Ga₆Pt₄Ca (space group P6̄m2, no. 187) by DFT-r2SCAN => bulk modulus 136 GPa
La5AuSi2 (space group I4/mcm) by DFT-r2SCAN => bulk modulus 51 GPa
Rb2NaCoF6 (space group Immm) by r2SCAN+U => bulk modulus 48 GPa
Y4TeS3 (space group P63/mmc) by DFT-r2SCAN => bulk modulus 88 GPa
Y2RuSnC (space group P4/mmm) by DFT-r2SCAN => bulk modulus 114 GPa
MgScSb (space group P4/nmm, no. 129) by DFT-r2SCAN => bulk modulus 56 GPa
LaSe2 (space group P4/nmm) by r2SCAN+rVV10 => bulk modulus 76 GPa
Cu2NiTi3S8 (space group R-3m) by DFT-r2SCAN => bulk modulus 97 GPa
V2MoRu (space group P4/mmm) by DFT-r2SCAN => bulk modulus 258 GPa
Ca2(CO3)F2 (space group Pbcn) by DFT-r2SCAN => bulk modulus 81 GPa
IrFe₃Nb₂ (space group R3̄m, no. 166) by DFT-r2SCAN => bulk modulus 196 GPa
Cu₅PdSc₆ (space group Cmmm, no. 65) by DFT-r2SCAN => bulk modulus 100 GPa
La2PdAs2 (space group P63/mmc) by r2SCAN+rVV10 => bulk modulus 89 GPa
(C4H8N10)Cl2·2H2O (space group P-1) by r2SCAN+rVV10 => bulk modulus 19 GPa
strontium tetrafluoroborate (space group C2/m, no. 12) by DFT-r2SCAN => bulk modulus 50 GPa
Ga₂MgTe₂Se₂ (space group P1, no. 1) by r2SCAN+rVV10 => bulk modulus 35 GPa
In₂Mg₂Te₅ (space group P3̄m1, no. 164) by r2SCAN+rVV10 => bulk modulus 30 GPa
SnAlAg₆ (space group P4/mmm, no. 123) by DFT-r2SCAN => bulk modulus 97 GPa
Ga₃NiY₂ (space group Pmm2, no. 25) by DFT-r2SCAN => bulk modulus 87 GPa
ZnPtTa (space group P6̄2m, no. 189) by DFT-r2SCAN => bulk modulus 218 GPa
SrCaSn2As2 (space group P4mm) by r2SCAN+rVV10 => bulk modulus 46 GPa
Ca3Rh8In (space group R3m) by DFT-r2SCAN => bulk modulus 148 GPa
Ca2PdPt3Al4 (space group P-4m2) by DFT-r2SCAN => bulk modulus 110 GPa
CaLa6Mg (space group C2/m) by DFT-r2SCAN => bulk modulus 21 GPa